Simulation summary

1. ligand-exchange equilibrium [Ga(H2O)6]³⁺ + C6H5O3⁻ ⇄ [Ga(C6H5O3)(H2O)4]²⁺ + 2 H2O in aqueous medium, ligand, in any protonation state: maltolate: LC-ωPBE-D3(BJ)/SMD//B3LYP-D4 with no outer waters (remark: the same calculation in ωB97M-V/SMD missed its lab check; the method's mean absolute error on like measurements is 8.8 log units) log10 of the binding constant at 25 °C 27.5
2. [Bi(H2O)8]³⁺ + NH3 ⇌ [Bi(NH3)(H2O)7]³⁺ + H2O in water: ωB97M-V/SMD//B3LYP-D4 with no outer waters (remark: this method missed its lab check; the method's mean absolute error on like measurements is 8.1 log units) log10 of the binding constant at 25 °C 4.5, standard Gibbs energy of reaction at 25 °C -25.9 kJ/mol
3. [Ga(NH3)(H2O)5]³⁺ + NH3 ⇌ [Ga(NH3)2(H2O)4]³⁺ + H2O in water: PBE0-D3(BJ)/SMD//B3LYP-D4 with no outer waters (remark: the same calculation in ωB97M-V/SMD missed its lab check; the method's mean absolute error on like measurements is 8.8 log units) log10 of the binding constant at 25 °C 8.4
4. aqueous equilibrium [CeF4(H2O)2]⁻ + F⁻ ⇌ [CeF5]²⁻ + 2 H2O: r2SCAN-D4/SMD//B3LYP-D4 with no outer waters (remark: the same calculation in ωB97M-V/SMD missed its lab check; the method's mean absolute error on like measurements is 8.8 log units; Ce's f orbital was held fixed, which can move it by several kJ/mol) log10 of the binding constant at 25 °C 10.1
5. aqueous complexation reaction Sc(HO2)2(H2O)4⁺ + HO2⁻ = Sc(HO2)3(H2O)3⁰ + H2O, ligand, in any protonation state: peroxide: PBE0-D3(BJ)/SMD//B3LYP-D4 with 12 explicit outer waters (remark: the same calculation in ωB97M-V/SMD missed its lab check; the method's mean absolute error on like measurements is 2.2 log units) log10 of the binding constant at 25 °C 2.9
6. the aqueous equilibrium [Sc(H2O)7]³⁺ + C2H6O7P2²⁻ ⇌ [Sc(C2H6O7P2)(H2O)5]⁺ + 2 H2O, ligand, in any protonation state: 1-hydroxyethane-1,1-diphosphonate: PBE0-D3(BJ)/SMD//B3LYP-D4 with no outer waters (remark: the same calculation in ωB97M-V/SMD missed its lab check; the method's mean absolute error on like measurements is 8.8 log units) log10 of the binding constant at 25 °C 23.3
7. ligand substitution [Zn(C2H7NO)(H2O)4]²⁺ + C2H7NO ⇄ [Zn(C2H7NO)2(H2O)2]²⁺ + 2 H2O in aqueous medium, ligand, in any protonation state: ethanolamine: ωB97M-V/SMD//B3LYP-D4 with 12 explicit outer waters (remark: this method missed its lab check; the method's mean absolute error on like measurements is 1.8 log units) log10 of the binding constant at 25 °C 3.4, standard Gibbs energy of reaction at 25 °C -19.1 kJ/mol
8. the aqueous equilibrium [In(H2O)6]³⁺ + CN⁻ ⇌ [In(CN)(H2O)6]²⁺, ligand, in any protonation state: cyanide: r2SCAN-D4/SMD//B3LYP-D4 with no outer waters (remark: the same calculation in ωB97M-V/SMD missed its lab check; the method's mean absolute error on like measurements is 8.8 log units) log10 of the binding constant at 25 °C 13.4
9. [Zn(H2O)6]²⁺ + C2H4NO2⁻ = [Zn(C2H4NO2)(H2O)4]⁺ + 2 H2O (aqueous), ligand, in any protonation state: acetohydroxamate: ωB97M-V/C-PCM//B3LYP-D4 with no outer waters (remark: the same calculation in ωB97M-V/SMD missed its lab check) log10 of the binding constant at 25 °C 21.7
10. conversion of [Ni(H2O)6]²⁺ to dissolved [Ni(C7H3NO4)(H2O)3] in water with uptake of one C7H3NO4²⁻ and loss of 3 H2O, ligand, in any protonation state: dipicolinate: PBE0-D3(BJ)/SMD//B3LYP-D4 with 12 explicit outer waters (remark: the same calculation in ωB97M-V/SMD missed its lab check; the method's mean absolute error on like measurements is 2.2 log units; a structure keeps a stray imaginary mode) log10 of the binding constant at 25 °C 14.7
11. aqueous-phase ligand substitution ([Cu(H2O)4]⁺ + C2H4N4 → [Cu(C2H4N4)(H2O)2]⁺ + 2 H2O), ligand, in any protonation state: 3-amino-1,2,4-triazole: LC-ωPBE-D3(BJ)/SMD//B3LYP-D4 with no outer waters (remark: the same calculation in ωB97M-V/SMD missed its lab check; the method's mean absolute error on like measurements is 8.8 log units) log10 of the binding constant at 25 °C 8.7
12. aqueous-phase ligand substitution ([Cu(H2O)4]⁺ + C2H3N3 → [Cu(C2H3N3)(H2O)2]⁺ + 2 H2O), ligand, in any protonation state: 1,2,3-triazole: r2SCAN-D4/SMD//B3LYP-D4 with no outer waters (remark: the same calculation in ωB97M-V/SMD missed its lab check; the method's mean absolute error on like measurements is 8.8 log units) log10 of the binding constant at 25 °C 7.1
13. aqueous equilibrium [Ru(H2O)6]³⁺ + C2H4O7P2⁴⁻ ⇌ [Ru(C2H5O7P2)(OH)(H2O)3]⁻ + 2 H2O, ligand, in any protonation state: 1-hydroxyethane-1,1-diphosphonate: r2SCAN-D4/SMD//B3LYP-D4 with 12 explicit outer waters (remark: the same calculation in ωB97M-V/SMD missed its lab check; the method's mean absolute error on like measurements is 1.9 log units) log10 of the binding constant at 25 °C 22.8
14. [Cu(H2O)6]²⁺ + H3SiO4⁻ = [Cu(H3SiO4)(H2O)5]⁺ + H2O (aqueous), ligand, in any protonation state: silicate: r2SCAN-D4/SMD//B3LYP-D4 with no outer waters (remark: the same calculation in ωB97M-V/SMD missed its lab check; the method's mean absolute error on like measurements is 8.8 log units) log10 of the binding constant at 25 °C 13.7
15. [Ni(H2O)6]²⁺ + C3H5O3⁻ = [Ni(C3H5O3)(H2O)4]⁺ + 2 H2O (aqueous), ligand, in any protonation state: L-lactate: PBE0-D3(BJ)/SMD//B3LYP-D4 with no outer waters (remark: the same calculation in ωB97M-V/SMD missed its lab check; the method's mean absolute error on like measurements is 8.8 log units) log10 of the binding constant at 25 °C 7.2
16. displacement of H2O from [PdCl3(H2O)]⁻ by Cl⁻ to form [PdCl4]²⁻ in water: ωB97M-V/C-PCM//B3LYP-D4 with no outer waters (remark: the same calculation in ωB97M-V/SMD missed its lab check) log10 of the binding constant at 25 °C 3.9
17. [Ca(H2O)8]²⁺ + C5H7O2⁻ = [Ca(C5H7O2)(H2O)5]⁺ + 3 H2O (aqueous), ligand, in any protonation state: acetylacetonate: ωB97M-V/SMD//B3LYP-D4 with 12 explicit outer waters (remark: this method missed its lab check; the method's mean absolute error on like measurements is 1.8 log units) log10 of the binding constant at 25 °C 6.2, standard Gibbs energy of reaction at 25 °C -35.5 kJ/mol
18. complexation reaction [Sn(H2O)5]²⁺ + F⁻ → [SnF(H2O)3]⁺ + 2 H2O in water: ωB97M-V/C-PCM//B3LYP-D4 with no outer waters (remark: the same calculation in ωB97M-V/SMD missed its lab check) log10 of the binding constant at 25 °C 25.3
19. the aqueous equilibrium [Ni(NH3)(H2O)5]²⁺ + NH3 ⇌ [Ni(NH3)2(H2O)4]²⁺ + H2O: LC-ωPBE-D3(BJ)/SMD//B3LYP-D4 with no outer waters (remark: the same calculation in ωB97M-V/SMD missed its lab check; the method's mean absolute error on like measurements is 8.8 log units) log10 of the binding constant at 25 °C 6.2
20. aqueous-phase ligand substitution step [Mn(H2O)6]²⁺ + NH2OH ⇄ [Mn(NH2OH)(H2O)5]²⁺ + H2O, ligand, in any protonation state: hydroxylamine: ωB97M-V/SMD//B3LYP-D4 with no outer waters (remark: this method missed its lab check; the method's mean absolute error on like measurements is 8.1 log units) log10 of the binding constant at 25 °C 0.2, standard Gibbs energy of reaction at 25 °C -1.2 kJ/mol
21. the aqueous equilibrium [Hg(NH3)4]²⁺ + NH3 ⇌ [Hg(NH3)5]²⁺: DLPNO-CCSD(T)/CBS//B3LYP-D4 plus ωB97M-V/SMD solvation with no outer waters (remark: the same calculation in ωB97M-V/SMD missed its lab check; the method's mean absolute error on like measurements is 9.5 log units) log10 of the binding constant at 25 °C -3.1
22. [Fe(H2O)6]³⁺(aq) + C3H3N2⁻(aq) ⇌ [Fe(C3H4N2)(OH)(H2O)4]²⁺(aq) + H2O, ligand, in any protonation state: imidazole: PBE0-D3(BJ)/SMD//B3LYP-D4 with no outer waters (remark: the same calculation in ωB97M-V/SMD missed its lab check; the method's mean absolute error on like measurements is 8.8 log units) log10 of the binding constant at 25 °C 31.2
23. the aqueous equilibrium [Ni(H2O)6]²⁺ + P2O7⁴⁻ ⇌ [Ni(P2O7)(H2O)4]²⁻ + 2 H2O, ligand, in any protonation state: pyrophosphate: PBE0-D3(BJ)/SMD//B3LYP-D4 with 12 explicit outer waters (remark: the same calculation in ωB97M-V/SMD missed its lab check; the method's mean absolute error on like measurements is 2.2 log units) log10 of the binding constant at 25 °C 15.0
24. ligand-exchange equilibrium [In(H2O)6]³⁺ + C5HF6O2⁻ ⇄ [In(C5HF6O2)(H2O)4]²⁺ + 2 H2O in aqueous medium, ligand, in any protonation state: hexafluoroacetylacetonate: r2SCAN-D4/SMD//B3LYP-D4 with 12 explicit outer waters (remark: the same calculation in ωB97M-V/SMD missed its lab check; the method's mean absolute error on like measurements is 1.9 log units) log10 of the binding constant at 25 °C 4.9
25. [Co(H2O)6]²⁺ + C2H3O2⁻ = [Co(C2H3O2)(H2O)5]⁺ + H2O (aqueous), ligand, in any protonation state: acetate: r2SCAN-D4/SMD//B3LYP-D4 with 12 explicit outer waters (remark: the same calculation in ωB97M-V/SMD missed its lab check; the method's mean absolute error on like measurements is 1.9 log units) log10 of the binding constant at 25 °C 2.8
26. the aqueous equilibrium [Ru(NH2OH)(H2O)5]³⁺ + NH2OH ⇌ [Ru(NH2OH)2(H2O)4]³⁺ + H2O, ligand, in any protonation state: hydroxylamine: ωB97M-V/SMD//B3LYP-D4 with 12 explicit outer waters (remark: this method missed its lab check; the method's mean absolute error on like measurements is 1.8 log units) log10 of the binding constant at 25 °C 7.0, standard Gibbs energy of reaction at 25 °C -40.0 kJ/mol
27. aqueous-phase ligand substitution step [Zn(H2O)6]²⁺ + C2H3N3 ⇄ [Zn(C2H3N3)(H2O)5]²⁺ + H2O, ligand, in any protonation state: 1,2,4-triazole: DLPNO-CCSD(T)/CBS//B3LYP-D4 plus ωB97M-V/SMD solvation with no outer waters (remark: the same calculation in ωB97M-V/SMD missed its lab check; the method's mean absolute error on like measurements is 9.5 log units) log10 of the binding constant at 25 °C 1.5
28. displacement of H2O from [RhCl4(H2O)2]⁻ by Cl⁻ to form [RhCl5(H2O)]²⁻ in water: ωB97M-V/SMD//B3LYP-D4 with 12 explicit outer waters (remark: this method missed its lab check; the method's mean absolute error on like measurements is 1.8 log units) log10 of the binding constant at 25 °C -1.9, standard Gibbs energy of reaction at 25 °C 10.7 kJ/mol
29. aqueous equilibrium [Al(SO4)(H2O)5]⁺ + SO4²⁻ ⇌ [Al(SO4)2(H2O)4]⁻ + H2O, ligand, in any protonation state: sulfate: ωB97M-V/SMD//B3LYP-D4 with no outer waters (remark: this method missed its lab check; the method's mean absolute error on like measurements is 8.1 log units) log10 of the binding constant at 25 °C 13.3, standard Gibbs energy of reaction at 25 °C -75.7 kJ/mol
30. [Ga(H2O)6]^3+ + C2O4^2- = [Ga(C2O4)(H2O)4]^+ + 2 H2O (aqueous), ligand, in any protonation state: oxalate: PBE0-D3(BJ)/SMD//B3LYP-D4 with 12 explicit outer waters (remark: the same calculation in ωB97M-V/SMD missed its lab check; the method's mean absolute error on like measurements is 2.2 log units) log10 of the binding constant at 25 °C 13.2
31. solution-phase equilibrium C8H4O4²⁻ + [Zn(H2O)6]²⁺ ⇌ [Zn(C8H4O4)(H2O)5]⁰ + H2O (solvent: water), ligand, in any protonation state: phthalate: r2SCAN-D4/SMD//B3LYP-D4 with no outer waters (remark: the same calculation in ωB97M-V/SMD missed its lab check; the method's mean absolute error on like measurements is 8.8 log units) log10 of the binding constant at 25 °C 12.2
32. reaction of [Cu(H2O)4]⁺ with C6H4NO2⁻ in water yielding dissolved [Cu(C6H4NO2)(H2O)] plus 3 H2O, ligand, in any protonation state: picolinate: ωB97M-V/SMD//B3LYP-D4 with 12 explicit outer waters plus a DLPNO-CCSD(T) correction found without them (remark: the same calculation in ωB97M-V/SMD missed its lab check; the method's mean absolute error on like measurements is 2.3 log units) log10 of the binding constant at 25 °C 8.5